DFT results

When tetragonal Ag2InO4 in I41/a is calculated with r2SCAN, the mean atomic volume is 12.0 Å3/atom. We ran HSE06 on In2Ga4AlP7 in R3m (at 1.5 GPa) and found that its theoretical min. direct gap is 2.162 eV. We ran HSE06 on MgSc2GeO6 in R3 (on the lattice of MgSc2HfO6) and found that its theoretical electronic band gap is 5.51 eV. When orthorhombic Cd4Zn4Se7Te in Pmm2 (+1.5% [001]/[100] shear strain) is calculated with PBEsol+D3, the theoretical electronic band gap is 0.64 eV. We ran HSE06 on MgMnMo2O8 in P2 (+1% biaxial strain in the (010) plane, other dimensions held) and found that its theoretical electronic band gap is 2.69 eV. We ran r2SCAN on triclinic Cu3P2O8 in P-1 (remark: not the ground state) and found that its Debye temperature from elastic wave velocities is 491.6 K. When orthorhombic HfSn2 in Cmcm (+1.5% [001]/[010] shear strain) is calculated with r2SCAN, the reflectance at 589 nm is 55.61 %, the 589 nm refractive index is 3.957, the extinction coefficient κ (λ = 589 nm) is 3.330, the 193 nm refractive index is 1.048 and the extinction coefficient κ (λ = 193 nm) is 2.799. When Pd3NiAu2 in P4/mmm is calculated with vdW-DF-cx, the mean atomic volume is 14.9 Å3/atom.